Calculations on Pb2SnS2Se in P3m1 with optPBE-vdW yield a volume of 27.8 Å³/atom. With BEEF-vdW, we obtain for 2H-niobium(IV) sulfide in P63/mmc (biaxial ε∥ = +2.4%, (0001) plane) a volume of 21.7 Å³/atom.